We ran rVV10 on a neutral vacant Te site in SSe4TeZr3 [No. 156] (36-atom host supercell) and found that its DOS near EF (about ±0.4 eV) is 0.339 states/eV per atom.
When Ba4CuPt7 [Cmm2] (close pair) is calculated with GAM, the DOS near EF (about ±0.4 eV) is 0.434 states/eV per atom.
We ran r²SCAN-L on substitutional Pb on the As site in AsPd3 [No. 1] (1 in every 8 substituted) and found that its DOS near EF (about ±0.4 eV) is 0.452 states/eV per atom.
We ran HSE on a neutral Pt antisite on the P site in P2PtSc6Se3 [No. 2] (36-atom host supercell) and found that its DOS near EF (about ±0.4 eV) is 0.388 states/eV per atom.
We ran HSE on substitutional Pd on the Ru site in CoCu2Ru [No. 123] (1 in every 9 substituted) and found that its DOS near EF (about ±0.4 eV) is 0.444 states/eV per atom, its near-EF spin polarization is -16.62 % and its largest on-site spin moment is 2.270 μ_B.
When Sb substituting for Al in PdAl2 [Fm-3m] (1 in 32) is calculated with GGA-PBEsol (remark: doubtful), the DOS near EF (about ±0.4 eV) is 0.336 states/eV per atom.
We ran BEEF-vdW on a neutral Ta antisite on the Al site (site 3 of 6) in Al12Nb3Ta [No. 10] (32-atom host supercell) and found that its DOS near EF (about ±0.4 eV) is 0.281 states/eV per atom.
We ran DFT-LDA on Sc2Se [P63/mmc] and found that its DOS near EF (about ±0.4 eV) is 1.281 states/eV per atom.
When Bi2GaHf6 [No. 189] is calculated with MN12-SX, the DOS near EF (about ±0.4 eV) is 0.266 states/eV per atom.
When Al2GaN2P [No. 156] is calculated with HISS, the DOS near EF (about ±0.4 eV) is 0.029 states/eV per atom.
We ran HISS on Co12Nb2P7 [No. 174] and found that its DOS near EF (about ±0.4 eV) is 0.118 states/eV per atom, its near-EF spin polarization is 80.42 % and its largest on-site spin moment is 1.654 μ_B.
When substitutional Co on the Cu site in CsCu4S3 [No. 123] (1 in every 16 substituted) is calculated with HSE, the DOS near EF (about ±0.4 eV) is 0.304 states/eV per atom, the near-EF spin polarization is 27.22 %, the total spin moment ms of the cell is 0.649 μ_B and the largest on-site spin moment is 2.480 μ_B.
When Ge2NiY6 [No. 189] is calculated with OFR2, the DOS near EF (about ±0.4 eV) is 1.254 states/eV per atom.
We ran GGA-PBEsol on CaPd2Zn2 [I4/mmm] and found that its DOS near EF (about ±0.4 eV) is 0.335 states/eV per atom.
When a neutral vacant In site in InIr2Mg [No. 225] (32-atom host supercell) is calculated with GGA-PBEsol, the DOS near EF (about ±0.4 eV) is 0.646 states/eV per atom.
When Ag substituting for Pt in BaPt4Ge12 [Im-3] (1 in 8) is calculated with mBEEF, the DOS near EF (about ±0.4 eV) is 0.458 states/eV per atom.